1. AlH2Br/Mo(110): RPBE//rev-vdW-DF2 (remark: the same calculation in rev-vdW-DF2 missed its lab check on binding energies; some starts fell apart, so it may be short-lived) ΔG_ads (harmonic approximation, 200 °C, 10 Pa) -1.31 eV, ΔG_ads (harmonic approximation, 300 °C, 10 Pa) -1.05 eV, ΔG_ads (harmonic approximation, 400 °C, 10 Pa) -0.80 eV